Relaxed structures from a DFT study of these cases:
- a Ge dangling bond (backed by two Ge and one O) with added SH near the interface of HfO2 on Ge(001)
- a Ge dangling bond (backed by two Ge and one O) near the interface of HfO2 on Ge(001)

They can include metastable forms and reference structures, such as a clean host or a free molecule. Learned potentials proposed many of the starting structures, and made any amorphous part.

A periodic cell (Ge88H4Hf37O86S), relaxed in HSE06:
216
Lattice="11.3521 0 0 0 11.3521 0 -0.0988 -0.4446 27.7928" pbc="T T T"
S 1.297 7.624 0.033
Ge 0.386 2.446 0.485
Ge 8.144 5.483 0.518
Ge 5.873 7.938 0.496
Ge 2.665 0.02 0.61
Ge 3.337 5.02 0.62
Ge 5.122 3.23 0.697
Ge 8.824 11.26 0.669
Ge 11.002 8.835 0.858
Ge 7.093 9.775 1.728
Ge 9.709 6.973 1.816
Ge 4.213 1.35 1.949
Ge 1.473 4.122 1.917
Ge 4.203 6.906 1.961
Ge 10.098 1.402 2.068
Ge 6.931 4.108 2.084
Ge 1.306 10.045 2.172
Ge 11.292 5.599 3.19
Ge 5.684 11.214 3.222
Ge 2.782 8.432 3.313
Ge 8.416 8.413 3.334
Ge 2.776 2.69 3.436
Ge 8.505 2.749 3.368
Ge 5.635 5.62 3.492
Ge 11.333 0.029 3.649
Ge 7.086 1.26 4.713
Ge 9.92 4.224 4.744
Ge 1.357 6.977 4.688
Ge 4.247 9.847 4.723
Ge 4.21 4.134 4.809
Ge 9.857 9.81 4.797
Ge 7.046 7.056 4.851
Ge 1.43 1.403 4.99
Ge 5.675 2.702 6.148
Ge 2.773 5.581 6.149
Ge 11.319 8.386 6.149
Ge 8.503 5.625 6.196
Ge 5.622 8.466 6.226
Ge 2.871 11.246 6.237
Ge 8.46 11.243 6.195
Ge 11.302 2.836 6.264
Ge 4.291 1.327 7.636
Ge 9.876 1.335 7.601
Ge 7.075 4.153 7.564
Ge 4.177 7.005 7.579
Ge 9.925 7.018 7.634
Ge 1.389 9.802 7.572
Ge 7.067 9.861 7.639
Ge 1.403 4.229 7.652
Ge 11.319 -0.116 8.968
Ge 2.843 2.769 9.008
Ge 8.49 2.778 9.019
Ge 5.62 5.572 8.956
Ge 2.769 8.395 9.024
Ge 8.518 8.466 9.036
Ge 5.681 -0.089 9.064
Ge -0.014 5.618 9.061
Ge 1.395 1.31 10.342
Ge 7.055 7.002 10.336
Ge 7.105 1.352 10.444
Ge 9.954 4.16 10.444
Ge 4.212 9.817 10.392
Ge 4.228 4.202 10.461
Ge 1.351 7.036 10.512
Ge 9.946 9.872 10.502
Ge 8.523 5.664 11.746
Ge 2.79 -0.095 11.755
Ge 0.024 2.671 11.822
Ge 5.668 2.752 11.832
Ge 5.619 8.368 11.764
Ge 8.575 0.018 11.893
Ge 2.733 5.566 11.893
Ge -0.011 8.463 11.996
Ge 7.274 4.085 13.119
Ge 7.045 9.896 13.065
Ge 4.149 1.354 13.166
Ge 4.19 6.967 13.245
Ge 1.315 4.13 13.311
Ge 1.477 9.921 13.347
Ge 10.043 1.334 13.423
Ge 9.883 6.99 13.354
Ge 5.898 5.629 14.297
Ge 5.5 -0.189 14.427
Ge 10.796 5.079 14.539
Ge 8.182 8.348 14.536
Ge 9.099 3.281 14.585
Ge 3.182 8.725 14.631
Ge 2.613 2.532 14.677
O 6.767 7.204 14.689
Ge 0.27 0.075 14.904
O 4.374 9.994 15.214
H 6.323 0.47 15.548
O 1.476 1.334 15.512
O 5.85 5.181 16.001
H 11.242 5.326 15.968
O 3.533 2.839 16.103
O 2.59 8.44 16.226
O 7.996 8.793 16.238
O 8.662 3.001 16.273
O 2.992 5.618 16.344
O 10.897 10.761 16.32
O 8.454 5.912 16.662
Hf 6.577 7.095 16.845
O 0.013 7.883 17.003
O 4.969 8.068 17.163
O 4.324 0.529 17.328
Hf 1.819 6.883 17.416
O 8.084 0.476 17.484
O 5.764 3.008 17.496
Hf 7.472 4.16 17.456
Hf 3.965 4.382 17.532
Hf 4.024 9.8 17.55
O 2.08 10.635 17.522
Hf 2.415 1.29 17.713
O 0.243 5.618 17.905
Hf 6.21 1.087 17.958
Hf 0.248 9.684 18.027
O 2.19 3.314 18.087
Hf 8.171 9.801 18.146
Hf 9.814 6.691 18.178
O 6.107 10.274 18.188
O 5.829 5.609 18.342
Hf 9.723 1.526 18.516
O 7.6 7.685 18.51
O 0.487 1.202 18.564
O 9.85 8.6 18.791
O 9.861 10.873 18.84
O 2.788 5.658 18.874
O 1.86 8.313 18.88
O 8.013 2.682 18.956
O 10.43 3.453 18.962
O 8.306 5.226 18.957
Hf 0.881 4.24 19.269
O 3.964 9.867 19.56
O 2.873 1.112 19.739
O 4.233 3.755 19.847
O 5.738 0.958 19.851
Hf 6.775 6.414 19.916
O 0.601 10.21 20.038
O 7.755 10.189 20.118
O 10.214 6.131 20.163
Hf 9.032 3.993 20.466
O 5.987 8.155 20.497
O 10.061 1.347 20.599
Hf 5.754 10.237 20.568
Hf 0.989 0.843 20.652
Hf 2.428 9.098 20.727
O 1.238 2.863 20.805
Hf 3.387 5.432 20.824
Hf 4.418 2.085 20.872
O 1.228 5.43 20.98
Hf 9.583 10.409 20.954
O 7.814 5.391 21.316
O 3.353 7.354 21.315
O 5.352 5.774 21.447
O 10.434 3.883 21.903
Hf 10.995 6.755 21.903
O 9.562 8.585 21.877
O 4.196 9.549 22.021
O 2.042 10.836 21.963
O 8.047 2.998 22.054
O 0.921 8.322 22.1
O 5.454 0.32 22.22
O 10.937 -0.147 22.341
O 8.39 0.143 22.369
Hf 5.183 7.755 22.359
O 3.214 1.752 22.457
O 5.332 3.113 22.475
O 3.022 4.384 22.497
Hf 0.996 3.889 22.599
Hf 9.659 1.833 22.748
O 6.769 9.238 22.694
Hf 6.738 4.489 22.773
Hf 3.67 -0.108 23.267
O 9.543 6.44 23.302
O 6.811 6.707 23.31
O 0.361 2.04 23.369
Hf 0.643 9.866 23.425
O 0.627 5.713 23.49
Hf 8.399 8.201 23.597
Hf 6.833 -0.206 23.731
Hf 3.845 3.229 23.935
O 4.761 7.581 24.317
O 2.473 9.916 24.285
O 9.534 3.351 24.415
O 10.384 9.025 24.405
O 9.397 0.918 24.634
O 1.848 3.701 24.634
O 4.953 4.768 24.598
O 5.017 10.456 24.627
O 7.401 4.592 24.707
O 6.835 1.578 24.799
O 3.104 1.422 24.898
O 8.022 9.869 24.862
Hf 9.361 5.363 24.98
O 0.344 -0.18 25.13
Hf 1.125 1.709 25.202
Hf 6.142 6.328 25.251
O 2.329 7.469 25.321
Hf 1.456 5.723 25.416
O 8.147 7.016 25.424
Hf 3.734 8.888 25.487
Hf 9.783 10.55 25.589
Hf 8.381 2.336 25.695
O 10.968 5.611 26.079
O 11.147 2.387 26.648
O 5.227 7.805 26.667
O 2.772 4.881 26.785
O 8.588 0.473 27.01
O 8.606 4.053 26.98
H 5.523 2.392 27.087
O 3.221 9.799 27.264
O 1.556 0.855 27.62
O 6.712 6.055 27.603
O 9.951 9.647 27.604
H 2.097 8.184 27.729

A periodic cell (Ge88H4Hf37O86S), relaxed in HSE06:
216
Lattice="11.3521 0 0 0 11.3521 0 -0.0988 -0.4446 27.7928" pbc="T T T"
Ge 0.38 2.447 0.492
Ge 8.084 5.504 0.559
Ge 5.805 7.955 0.557
Ge 2.636 0.007 0.665
Ge 8.61 0.088 0.701
Ge 5.066 3.253 0.729
Ge 3.26 5.027 0.663
Ge 10.852 8.94 0.74
Ge 9.686 7.02 1.779
Ge 7.002 9.828 1.761
Ge 4.162 1.372 1.981
Ge 1.424 4.113 1.964
Ge 4.133 6.912 1.988
Ge 10.03 1.467 2.066
Ge 6.879 4.121 2.117
Ge 1.234 9.985 2.127
Ge 11.24 5.623 3.191
Ge 2.71 8.426 3.33
Ge 8.381 8.449 3.317
Ge 5.612 11.236 3.264
Ge 8.461 2.785 3.407
Ge 2.734 2.7 3.474
Ge 5.576 5.635 3.513
Ge 11.276 0.018 3.594
Ge 7.041 1.278 4.731
Ge 1.304 6.977 4.71
Ge 4.176 9.864 4.734
Ge 4.168 4.144 4.835
Ge 9.869 4.266 4.763
Ge 7.009 7.086 4.838
Ge 9.816 9.829 4.794
Ge 1.365 1.389 4.973
Ge 2.815 -0.089 6.248
Ge 8.423 -0.093 6.197
Ge 5.641 2.721 6.167
Ge 2.73 5.589 6.165
Ge 8.458 5.665 6.208
Ge 11.275 8.405 6.153
Ge 5.58 8.487 6.22
Ge 11.263 2.85 6.253
Ge 4.254 1.342 7.642
Ge 9.84 1.355 7.593
Ge 7.042 4.177 7.569
Ge 4.147 7.016 7.571
Ge 9.89 7.043 7.648
Ge 1.349 9.814 7.577
Ge 7.033 9.878 7.64
Ge 1.361 4.235 7.66
Ge 11.285 -0.093 8.959
Ge 2.815 2.789 9.013
Ge 8.466 2.8 9.012
Ge 5.592 5.596 8.959
Ge 2.742 8.404 9.009
Ge 8.492 8.493 9.047
Ge 5.66 -0.066 9.07
Ge 11.304 5.637 9.073
Ge 1.364 1.325 10.331
Ge 7.036 7.019 10.337
Ge 9.92 4.171 10.449
Ge 4.194 9.814 10.368
Ge 7.099 1.377 10.45
Ge 4.209 4.222 10.461
Ge 1.337 7.059 10.514
Ge 9.933 9.899 10.507
Ge 2.767 -0.101 11.707
Ge 0.009 2.694 11.816
Ge 5.652 2.771 11.829
Ge 8.487 5.672 11.754
Ge 5.608 8.391 11.757
Ge 8.587 0.052 11.906
Ge 2.721 5.591 11.892
Ge -0.014 8.497 12.004
Ge 7.035 9.934 13.05
Ge 4.119 1.339 13.098
Ge 7.231 4.11 13.146
Ge 4.18 6.999 13.24
Ge 1.306 4.147 13.294
Ge 9.872 7.01 13.332
Ge 1.478 9.977 13.357
Ge 10.062 1.369 13.456
Ge 5.865 5.669 14.331
Ge 5.508 -0.13 14.405
Ge 10.791 5.104 14.518
Ge 8.174 8.375 14.499
Ge 2.668 2.575 14.607
Ge 9.087 3.317 14.578
Ge 3.206 8.781 14.608
O 6.773 7.227 14.71
Ge 0.356 0.169 14.959
O 4.436 10.016 15.223
H 6.304 0.611 15.488
O 1.589 1.409 15.564
O 3.885 3.091 15.695
H 11.245 5.346 15.946
O 5.865 5.269 16.051
O 3.08 5.625 16.164
O 2.696 8.431 16.212
O 8.042 8.813 16.206
O 8.687 3.054 16.266
O 11.036 10.79 16.381
O 8.513 5.948 16.683
Hf 6.687 7.14 16.877
O 0.204 7.793 16.912
Hf 4.13 4.368 17.297
O 5.016 7.998 17.298
O 4.369 0.678 17.419
O 5.89 3.037 17.444
Hf 1.995 6.802 17.351
O 2.239 10.614 17.408
O 8.251 0.539 17.519
Hf 7.593 4.214 17.525
Hf 4.2 9.8 17.516
O 6.204 10.37 17.747
O 2.365 3.233 17.839
Hf 2.465 1.195 17.877
O 0.38 5.59 17.906
Hf 0.524 9.566 17.914
Hf 6.293 1.132 17.99
Hf 9.972 6.797 18.095
Hf 8.255 9.896 18.082
O 6.055 5.606 18.395
O 9.964 8.838 18.385
O 7.734 7.749 18.537
O 0.483 1.227 18.627
Hf 9.749 1.547 18.63
O 3.016 5.568 18.712
O 2.034 8.246 18.825
O 10.495 3.502 18.898
O 8.022 2.704 18.994
O 8.544 5.258 19.018
Hf 1.034 4.101 19.105
O 9.76 -0.308 19.373
O 4.09 9.855 19.572
O 4.296 3.633 19.848
O 5.774 0.864 19.884
O 2.858 1.045 19.86
Hf 6.964 6.47 19.945
O 0.913 10.223 19.852
O 10.391 6.707 20.029
O 7.568 10.084 20.003
Hf 9.146 3.933 20.494
O 6.013 8.125 20.587
Hf 0.856 0.786 20.694
Hf 3.495 5.366 20.699
Hf 2.455 9.07 20.702
O 10.018 1.843 20.766
O 1.214 2.809 20.758
O 1.409 5.321 20.752
Hf 5.707 10.218 20.771
Hf 4.446 2.017 20.915
Hf 9.193 10.283 21.164
O 7.945 5.404 21.349
O 3.374 7.287 21.288
O 5.442 5.732 21.422
O 10.549 4.525 21.793
Hf 10.897 6.723 21.916
O 9.355 8.447 21.937
O 8.128 3.061 22.146
O 0.843 8.368 22.08
O 4.106 9.496 22.097
O 1.938 10.858 22.057
O 10.793 -0.177 22.181
O 8.178 0.183 22.334
O 5.37 0.298 22.323
O 3.105 4.364 22.435
Hf 5.137 7.669 22.361
O 3.214 1.749 22.5
O 5.381 3.108 22.492
Hf 1.068 3.97 22.453
Hf 6.762 4.521 22.74
O 6.738 9.275 22.731
Hf 9.552 1.771 22.813
Hf 3.561 -0.106 23.349
O 0.24 2.145 23.261
O 0.828 5.811 23.389
O 6.788 6.632 23.367
Hf 0.57 9.884 23.399
O 9.57 6.449 23.489
Hf 8.312 8.131 23.735
Hf 6.743 -0.199 23.896
Hf 3.868 3.205 23.927
O 4.873 7.673 24.358
O 10.217 9.143 24.354
O 2.347 9.892 24.382
O 9.466 3.241 24.479
O 1.856 3.703 24.541
O 8.908 0.827 24.596
O 7.319 4.453 24.736
O 4.832 4.792 24.709
O 4.939 10.469 24.694
O 6.457 1.642 24.834
O 2.996 1.398 24.909
O 0.106 -0.026 25.01
O 7.861 9.789 25.008
Hf 1.035 1.802 25.122
Hf 9.307 5.276 25.083
Hf 1.498 5.67 25.333
Hf 6.051 6.297 25.331
O 2.522 7.347 25.343
O 8.076 6.918 25.529
Hf 3.741 8.893 25.538
Hf 9.626 10.597 25.622
Hf 8.041 2.43 25.656
O 11.004 5.459 25.999
O 11.228 2.454 26.653
O 5.183 7.799 26.718
S 0.584 7.942 26.817
O 2.602 4.877 26.863
O 8.377 0.635 27.022
O 8.516 4.079 26.989
H 5.463 2.421 27.112
H 1.571 8.802 27.132
O 3.23 9.832 27.294
O 1.467 0.772 27.67
O 6.615 6.045 27.668
O 9.704 9.821 27.673

A periodic cell (Ge88H4Hf37O86S, charge +1, net moment 1 μB), relaxed in HSE06:
216
Lattice="11.3521 0 0 0 11.3521 0 -0.0988 -0.4446 27.7928" pbc="T T T"
Ge 0.375 2.473 0.477
Ge 8.134 5.497 0.503
Ge 5.883 7.965 0.489
Ge 2.68 0.089 0.63
Ge 5.117 3.258 0.688
Ge 3.312 5.025 0.651
Ge 8.785 11.31 0.672
Ge 10.99 8.876 0.775
Ge 7.09 9.797 1.731
Ge 9.743 6.981 1.758
Ge 1.463 4.12 1.942
Ge 4.199 6.931 1.937
Ge 4.231 1.391 1.968
Ge 10.092 1.426 2.062
Ge 6.931 4.122 2.074
Ge 1.318 10.038 2.136
Ge 11.292 5.614 3.189
Ge 5.683 11.228 3.228
Ge 2.785 8.44 3.307
Ge 8.449 8.427 3.301
Ge 8.502 2.768 3.367
Ge 2.775 2.701 3.455
Ge 5.63 5.641 3.473
Ge 11.329 0.021 3.619
Ge 7.086 1.276 4.713
Ge 9.914 4.242 4.741
Ge 1.357 6.992 4.686
Ge 4.244 9.86 4.718
Ge 4.213 4.157 4.807
Ge 7.06 7.07 4.82
Ge 9.86 9.82 4.791
Ge 1.425 1.392 4.977
Ge 5.674 2.719 6.145
Ge 2.775 5.597 6.148
Ge 11.319 8.399 6.148
Ge 8.462 -0.096 6.188
Ge 11.302 2.84 6.248
Ge 8.498 5.64 6.19
Ge 5.632 8.475 6.205
Ge 2.866 11.251 6.237
Ge 4.288 1.339 7.628
Ge 9.876 1.347 7.595
Ge 1.403 4.234 7.64
Ge 7.074 4.167 7.56
Ge 4.185 7.02 7.57
Ge 9.922 7.029 7.629
Ge 1.388 9.81 7.575
Ge 7.067 9.871 7.629
Ge 11.316 -0.104 8.965
Ge 2.842 2.779 9.003
Ge 8.49 2.789 9.013
Ge -0.016 5.624 9.05
Ge 5.619 5.583 8.953
Ge 2.774 8.404 9.019
Ge 8.515 8.476 9.032
Ge 5.681 -0.079 9.055
Ge 1.394 1.32 10.337
Ge 7.052 7.012 10.334
Ge 7.103 1.361 10.438
Ge 9.953 4.171 10.438
Ge 4.214 9.829 10.387
Ge 4.227 4.211 10.457
Ge 1.351 7.041 10.502
Ge 9.941 9.883 10.497
Ge 2.79 -0.085 11.749
Ge 8.52 5.672 11.742
Ge 0.022 2.682 11.815
Ge 5.669 2.762 11.829
Ge 5.617 8.379 11.762
Ge 8.57 0.028 11.89
Ge 2.731 5.574 11.888
Ge -0.013 8.47 11.984
Ge 7.276 4.092 13.12
Ge 7.04 9.905 13.067
Ge 4.15 1.362 13.163
Ge 4.186 6.976 13.242
Ge 1.314 4.138 13.306
Ge 9.882 6.999 13.346
Ge 1.475 9.927 13.333
Ge 10.04 1.346 13.416
Ge 5.897 5.639 14.292
Ge 5.489 -0.187 14.428
Ge 10.796 5.09 14.531
Ge 8.182 8.357 14.535
Ge 9.102 3.289 14.589
Ge 3.169 8.73 14.63
Ge 2.611 2.538 14.671
O 6.764 7.215 14.691
Ge 0.267 0.081 14.886
O 4.358 10.002 15.219
O 1.477 1.334 15.509
H 6.31 0.469 15.554
O 5.845 5.191 16.001
H 11.241 5.347 15.958
O 3.515 2.842 16.113
O 2.567 8.448 16.227
O 7.997 8.8 16.243
O 8.673 3.01 16.285
O 10.898 10.762 16.302
O 2.979 5.629 16.351
O 8.446 5.928 16.669
Hf 6.568 7.104 16.839
O -0.026 7.899 17.025
O 4.96 8.08 17.162
O 4.312 0.529 17.325
Hf 7.468 4.172 17.449
Hf 1.801 6.891 17.418
O 8.057 0.488 17.484
O 5.758 3.02 17.498
Hf 3.956 4.395 17.531
Hf 4.002 9.804 17.545
O 2.066 10.642 17.536
Hf 2.405 1.304 17.688
O 0.225 5.634 17.911
Hf 6.189 1.099 17.952
Hf 0.23 9.7 18.016
O 2.184 3.322 18.096
Hf 8.152 9.81 18.142
Hf 9.799 6.716 18.189
O 6.093 10.277 18.22
O 5.812 5.622 18.343
Hf 9.708 1.54 18.503
O 7.591 7.698 18.512
O 0.482 1.204 18.557
O 9.854 10.88 18.791
O 2.772 5.668 18.881
O 1.841 8.32 18.883
O 9.842 8.613 18.871
O 8.015 2.701 18.962
O 10.43 3.455 18.964
O 8.291 5.242 18.956
Hf 0.875 4.259 19.264
O 3.944 9.867 19.561
O 2.867 1.119 19.73
O 5.732 0.971 19.853
O 4.226 3.766 19.854
Hf 6.761 6.425 19.911
O 0.551 10.206 20.052
O 7.765 10.189 20.124
O 10.21 6.104 20.172
Hf 9.034 4.016 20.452
O 5.97 8.161 20.505
Hf 5.749 10.238 20.542
Hf 0.983 0.849 20.626
O 10.072 1.325 20.588
Hf 2.412 9.089 20.721
O 1.236 2.864 20.798
Hf 3.377 5.431 20.832
Hf 4.406 2.091 20.86
Hf 9.627 10.352 20.903
O 1.225 5.424 20.992
O 7.817 5.422 21.318
O 3.341 7.357 21.315
O 5.346 5.778 21.454
O 10.43 3.875 21.904
Hf 10.968 6.74 21.915
O 9.549 8.548 21.889
O 8.042 3.007 22.031
O 4.188 9.555 22.016
O 2.022 10.83 21.965
O 0.905 8.305 22.106
O 5.444 0.317 22.223
O 10.907 -0.182 22.347
O 8.385 0.143 22.347
O 3.202 1.745 22.444
Hf 5.162 7.762 22.365
O 5.325 3.121 22.489
O 3.019 4.384 22.518
Hf 0.991 3.864 22.582
Hf 9.656 1.821 22.721
Hf 6.749 4.488 22.747
O 6.752 9.227 22.721
Hf 3.652 -0.111 23.236
O 9.534 6.414 23.338
O 6.757 6.718 23.344
O 0.348 2.019 23.363
Hf 0.63 9.851 23.424
O 0.641 5.701 23.493
Hf 8.389 8.186 23.617
Hf 6.876 -0.185 23.68
Hf 3.847 3.21 23.94
O 4.617 7.535 24.319
O 2.489 9.851 24.274
O 9.508 3.358 24.414
O 10.374 9.012 24.419
O 9.39 0.913 24.619
O 1.83 3.663 24.635
O 5.019 10.461 24.643
O 7.357 4.602 24.688
O 4.875 4.746 24.712
O 6.827 1.578 24.775
O 3.091 1.39 24.88
O 8.015 9.873 24.858
Hf 9.323 5.348 25.026
O 0.346 -0.206 25.132
Hf 1.111 1.677 25.203
Hf 6.092 6.308 25.258
Hf 1.423 5.605 25.395
O 8.123 7.003 25.441
O 2.296 7.45 25.513
Hf 3.866 9.017 25.488
Hf 9.768 10.551 25.585
Hf 8.368 2.321 25.688
O 10.983 5.599 26.109
O 11.129 2.385 26.633
O 5.27 7.864 26.647
O 2.643 4.858 26.846
O 8.591 4.084 26.942
O 8.564 0.5 26.994
H 5.496 2.411 27.073
O 3.249 9.889 27.25
S 1.253 7.57 27.434
H 2.087 8.655 27.495
O 1.556 0.889 27.609
O 6.684 6.059 27.596
O 9.91 9.69 27.609
